First-principles data

- BaNi3P2 (C2/m), (1 0 0) face, 13.2 Å thin film: WC DOS within ~0.2 eV of EF 0.726 states/eV per atom
- Ti2C (P-3m1), neutral native titanium interstitial, supercell of 27 atoms, under titanium-rich conditions: rMS-RPBEl (remark: doubtful: it includes the strain energy of another functional's geometry) defect formation energy 4.26 eV
- CoFCl (P21/m): rVV10 calculated E_gap 0.38 eV
- Ni5Ge (Cmmm), (1 0 0) face, 3.5 Å thin film: r2SCAN magnetic moment 0.43 μB per atom